When fluorine at an interstitial site in Co [P63/mmc] (spin-polarized FM, ground-state site, F referenced to HF with H2 released) is calculated with PBEsol on rescaled RPBE geometries (remark: not checked against measurements), the solution energy (without zero-point energy) is 4.64 eV and the solution energy (with zero-point energy from RPBE) is 4.59 eV.
We ran PBEsol on r²SCAN geometries on a substitutional beryllium impurity at the hafnium site in HfN [Fm-3m] (chemical potentials bounded by the elemental phases or spontaneous vacancy formation, competing compounds not considered) (remark: not checked against measurements) and found that its solution energy (Hf-rich, Be from bulk Be) is 2.34 eV and its solution energy (N-rich, Be from bulk Be) is 0.44 eV.
When a substitutional indium impurity at the ruthenium site in Al3Ru2 [I4/mmm] (chemical potentials bounded by the elemental phases or spontaneous vacancy formation, competing compounds not considered) is calculated with RPBE on r²SCAN geometries (remark: not checked against measurements), the solution energy (Ru-rich, In from bulk In) is 2.58 eV and the solution energy (Al-rich, In from bulk In) is 0.89 eV.
When palladium at an interstitial site in NbSi2 [P6222] is calculated with RPBE on r²SCAN geometries (remark: not checked against measurements), the solution energy (against bulk Pd) is 2.60 eV.
When O trapped at a vacancy of N in Nb4N3 [I4/mmm] (lowest-energy V_N site, O neighbors: 6 Nb, incl. E_f(V_N), μ_O from O2(g), μ_N from pure N) is calculated with r²SCAN+rVV10 on rescaled r²SCAN geometries (remark: not checked against measurements), the solution energy (without zero-point energy) is -1.29 eV and the solution energy (with zero-point energy from r2SCAN) is -1.27 eV.
When H trapped at a vacancy of Co in CoSi [P213] (H next to 2 Co and 1 Si, including the vacancy's formation, H taken from H2 gas, removed Co referred to the pure element) is calculated with r²SCAN (remark: not checked against measurements), the solution energy (without zero-point energy) is 1.90 eV and the solution energy (with zero-point energy) is 1.95 eV.
We ran r²SCAN on Y on Nb's site in NbC [Fm-3m] (remark: not checked against measurements) and found that its solution energy (against bulk Y and bulk Nb) is 0.66 eV.
When beryllium at an interstitial site in Ni2Si [Pnma] is calculated with optB86b-vdW on r²SCAN geometries (remark: not checked against measurements), the solution energy (against bulk Be) is 2.05 eV.